Calculated properties

## thermal ALD of Pt on Pt(111) with a Pt(CH3)3Cp half-cycle then a CH$_{3}$OH half-cycle, doses: 10 Pa for 2 s then 100 Pa for 10 s, with 5 s purges
a mean-field microkinetic model on r²SCAN+rVV10//rev-vdW-DF2 (worse than guessing on published processes) results
remark: this model missed its lab check; the precursor already loosens a ligand as it lands; the model has no sink for the precursor's carbon, so any that stays limits growth; no growth of Pt, with solid C favoured; that may be false, as this functional puts deposition too far uphill; not yet steady
net Pt growth per cycle (100 °C): 0.00 atoms/nm²

## interstitial Ni in amorphous Ni$_{55}$W$_{45}$, starting positions at the largest voids, after relaxation, mean over sites
DFT (r2SCAN) results
remark: a learned potential made the glass
Bader charge of Ni (at the easiest hop's saddle): -0.41 e
Bader volume of Ni (at the easiest hop's saddle): 11.8 Å³
magnetic moment of Ni (at the easiest hop's saddle): 0 μB
distance from Ni to its nearest atom (at the easiest hop's saddle): 2.21 Å

## reaction of HCl with the aluminum silicate model compound Al(OH)$_{2}$(H$_{2}$O)-OSi(OH)$_{3}$ to break the Al–O bond under aqueous conditions, 3 more waters included explicitly, 1 mol dm⁻³ etchant with its components already associated, metal first takes up the new ligand
LC-ωPBE-D3(BJ)/SMD//B3LYP-D4 results
remark: this method missed its lab check; the metal has fewer neighbors than in many solids, so may react far more easily than its film; the metal may hold too few waters; ωB97M-V's barriers on metals are below measured ones; forms with a further bridge, which can be much lower, were left out
Gibbs energy barrier at 25 °C (largest rise from the reactants or any minimum reached first): 57.8 kJ/mol
log10 of the Eyring rate per bond in s⁻¹ (25 °C, 1 mol/L of preassociated etchant): 2.7

## CaF$_{2}$ in #225, $\mathrm{Va_{Ca}}$-$\mathrm{Y_{Ca}}$, ground-state configuration in each charge state
HSEsol results
remark: not checked against measurements
relaxation volume (charge -1, Fermi level at the valence band top): 10.5 Å³
relaxation volume (charge -1, Fermi level at the conduction band bottom): -0.5 Å³
slope of the formation energy with tensile biaxial strain in the (001) plane (charge -1, Fermi level at the valence band top, minimum over orientations): -91 meV/%
slope of the formation energy with tensile biaxial strain in the (001) plane (charge -1, Fermi level at the valence band top, maximum over orientations): -84 meV/%
slope of the formation energy with tensile strain under uniaxial stress along [110] (charge -1, Fermi level at the valence band top, minimum over orientations): -28 meV/%
slope of the formation energy with tensile strain under uniaxial stress along [110] (charge -1, Fermi level at the valence band top, maximum over orientations): -21 meV/%

## C in Fd-3m, As on C's site next to interstitial C, charge +2, spin 1/2, about Cs symmetry, nucleus: C with 3 C at 1.31 to 1.40 Å, part of the defect, 1.31 Å from the atom with the most spin
r²SCAN on HSE06 geometries results
net spin on the atom (in its Voronoi cell): -0.013 electrons

## ferroelectric o-phase (Pca21) ZrO$_{2}$ (001) layer between two grounded Ti-terminated TiN (111) contacts, 8 cation planes thick, rock-salt TiN strained to fit the film, abrupt single-domain model, polarization counted from cubic fluorite, with 1/2 O added for each outermost cation at its top interface, polarized away from the top interface
PBEsol on r²SCAN+rVV10 geometries results
remark: not checked against measurements; a band edge is near the Fermi level in r2SCAN+rVV10, so carriers may spill into the film
out-of-plane electric field in the film (negative if it opposes the polarization): -1.4 MV/cm

## near-interface Ge dangling bond backed by three Ge, GeO$_{2}$ on Ge(111), 1.0 Å into the Ge from interface 1, total charge 0, reaction: Ge• + H2 → Ge-H + H
LC-ωPBE results
remark: one path at one site in one model; may include a change elsewhere in the stack; not checked against measurements
reaction energy from separated reactants to separated products: 1.24 eV

## gaseous SiCl(NMe2), name: chloro(dimethylamido)silicon
binary-encounter-Bethe (BEB) theory on G0W0 levels//ωB97X-D3(BJ) results
remark: not checked against measurements
total electron-impact ionization cross section at 70 eV: 15.3 Å²
total electron-impact ionization cross section at 100 eV: 14.6 Å²
total electron-impact ionization cross section at 200 eV: 11.2 Å²
total electron-impact ionization cross section at 500 eV: 6.45 Å²
total electron-impact ionization cross section at 1000 eV: 3.87 Å²

## Al2SbAs in P-4m2, Y on Al's site, an ordered alloy, in the growth that favours it most, with chemical potentials relative to the elements of -2.46 eV for Y and 0 eV for Al
r²SCAN+rVV10 with HSE06 band edges results
remark: the defect may not keep this charge in a larger cell; not checked against measurements
formation energy with Fermi level at valence band top (charge +1): 2.41 eV
formation energy with Fermi level at valence band top (charge -1): 3.83 eV

## Ir(111), with a quarter layer of O in fcc hollows (2×2), Ti atom (in I3Ti; bonded to 3 I, and to O and 2 Ir of the surface) of reacted TiI4 (split into I3Ti (on Ir and O) and I (on Ir)), coverage 0.98 per nm²
r²SCAN ΔSCF on r²SCAN+rVV10 geometries results
remark: not checked against measurements; other products may be lower; less sure for a transition metal in a compound
core-level Ti 2p3/2 binding-energy shift (relative to Ti bonded to 4 I in gaseous titanium tetraiodide, after adding the adsorbate-free surface's work function): -2.30 eV
initial-state part of the Ti 2p3/2 shift (relative to Ti bonded to 4 I in gaseous titanium tetraiodide, after adding the adsorbate-free surface's work function): -0.20 eV
final-state (screening) part of the Ti 2p3/2 shift (relative to Ti bonded to 4 I in gaseous titanium tetraiodide, after adding the adsorbate-free surface's work function): -2.10 eV

## Zn on Al's site near the interface of amorphous Al2O3 on amorphous InGaZnO4, 4.9 Å into the amorphous Al2O3 from interface 2, at a site bonded to 5 O
hybrid DFT (HSE06) results
remark: one site in one model; involves a charge at which the stack's own anions bond to each other; this method missed its lab check
transition level above valence band of amorphous InGaZnO4 (+1/0): 1.07 eV
transition level below conduction band of amorphous InGaZnO4 (+1/0): 1.55 eV
transition level above valence band of amorphous Al2O3 (+1/0): 0.77 eV
transition level below conduction band of amorphous Al2O3 (+1/0): 4.67 eV

## bare rutile TiO$_{2}$(110), ordered monolayer of the alcohol C12H26O (R-OH → RO* + H*, R = dodecyl, H* on a surface anion), Γ = 3.49 molecules nm⁻², 2/cell
BEEF-vdW on rev-vdW-DF2 geometries results
remark: this kind of calculation missed its lab check; sensitive to the slab's thickness; such changes were mostly too negative; protons moved, so the layer isn't quite the equation's product
change in work function on coating (the step in the vacuum level, with no band bending): -1.62 eV

## InAlP2 in P-4m2, Ba on Al's site
hybrid DFT (HSE06) results
remark: not checked against measurements
transition level above valence band (0/-1): 0.67 eV
transition level below conduction band (0/-1): 1.59 eV

## HfZrO4 in Pc, Sc on Hf's site next to Sc on Hf's site, polar orthorhombic phase, Hf and Zr in alternate (001) planes, charge -1, spin 1/2, about C1 symmetry, nucleus: Hf with 7 O at 2.03 to 2.28 Å, 4.67 Å from the atom with the most spin
r²SCAN on HSE06 geometries results
remark: this charge is never the stable one; the isotropic part lacks core polarization
isotropic ¹⁷⁷Hf hyperfine coupling a: 5.01 MHz
axial ¹⁷⁷Hf hyperfine coupling b (A∥ = a + 2b): 1.33 MHz

## pristine MgO(100), recoil ejection of Mg from the surface, θ = 25° from the outward normal, φ random over open azimuths, Mg with 5 Mg-O surface bonds sitting 0.04 Å beneath the highest atom, 1.41 nm² cell, T = 0 K
r²SCAN molecular dynamics results
remark: not checked against measurements
threshold recoil energy: 15.8 eV
ratio of the threshold recoil energy to the frozen-atom removal energy: 1.41

## zinc-blende CdTe in F-43m, F on Te's site, charge +1, atom: Cd with 3 Te at 2.76 Å, 4.1 Å from the defect
r²SCAN ΔSCF results
remark: such values missed their lab check, which had only other elements
core-level Cd 3d binding-energy shift (relative to the perfect crystal): 0.72 eV
initial-state part of the Cd 3d shift (relative to the perfect crystal): 0.63 eV
final-state (screening) part of the Cd 3d shift (relative to the perfect crystal): 0.09 eV